First-principles data

The 19 O atoms (those within 4 Å of the defect) at an O vacancy with one H 3.2 Å away (charge -1; as H on metal; the missing O was bonded to 3 In and 1 Ga; the metals nearest to the vacant site are Zn at 1.4 Å, In at 1.8 Å, In at 2.3 Å, Ga at 3.0 Å and Ga at 3.5 Å) in a-InGaZnO$_4$ at a low density of 5.53 g/cm³ was studied in DFT (r2SCAN) (remark: not checked against measurements; a learned potential made the glass; metals trap two of the electrons, and in HSE06 such forms are almost never as stable as charge +1; includes a lasting rearrangement of the glass; without the cell's charged background, about 0.2 eV higher per unit of positive charge), where its average O 1s XPS binding-energy shift (initial-state approximation, referenced to the same atoms without the defect) equals -0.01 eV.